Computed values

We ran r²SCAN on GaNbO6Sr2 [C2/m] and found that its volume is 12.3 Å³ per atom. We ran r2SCAN+rVV10 on C7H9LiO9S [P-1] and found that its mean electron mass is 7.40 electron masses. When CaH6Pt [R-3m] is calculated with r²SCAN, the energy above hull is 18 meV/atom, the cohesive energy is 3.18 eV/atom, the density is 5.38 g/cm³ and the formation energy with spin-orbit coupling is -0.462 eV/atom. When CaC2O4·3H2O [P-1] is calculated with r2SCAN+rVV10 shifted to the HSE06 gap, the refractive index at 589 nm (at 42° from a) is 1.51, the refractive index at 589 nm (at 37° from c) is 1.57 and the refractive index at 589 nm (at 26° from b) is 1.59.